Computed values

## CaSi in Cmcm, #63, random distribution of Ca on the Si sublattice, 6.2 defects per 100 lattice sites, i.e. 12% of the Si sublattice
LDA on PBEsol geometries results
remark: many defects may have changed form on relaxing
N(EF): 0.58 states/(eV atom)

## surface reaction CH3NH* → CH3* + NH* on tetragonal MoSi2(110) (Mo/Si termination)
harmonic transition-state theory on rev-vdW-DF2 results
remark: this method missed its lab check on barriers
log10(kf/s⁻¹) at 200 °C: -2.2
log10(kf/s⁻¹) at 300 °C: 0.5
log10(kf/s⁻¹) at 400 °C: 2.5
log10 of the reverse rate coefficient in s⁻¹ per surface site at 300 °C, for unit coverages of the reacting species: -5.3

## gaseous WO2(OMe), name: methoxodioxotungsten
G0W0@ωB97X-D3(BJ)//ωB97X-D3(BJ) results
remark: not checked against measurements
EB of occupied level 7 (numbered from the HOMO, degenerate levels grouped): 13.3 eV
EB of occupied level 8 (numbered from the HOMO, degenerate levels grouped): 13.9 eV
EB of occupied level 9 (numbered from the HOMO, degenerate levels grouped): 14.1 eV
EB of occupied level 10 (numbered from the HOMO, degenerate levels grouped): 16.7 eV
EB of occupied level 11 (numbered from the HOMO, degenerate levels grouped): 17.3 eV
EB of occupied level 12 (numbered from the HOMO, degenerate levels grouped): 23.4 eV

## silicon dangling bond with C_2O back-bonds near the interface of a SiO2 layer on 3C-SiC(001), 0.8 Å into the 3C-SiC from interface 1
TASK results
remark: one site in one model; the same calculation in HSE06 failed its lab check
effective correlation energy U (negative for negative-U behavior), charge state 0: 0.92 eV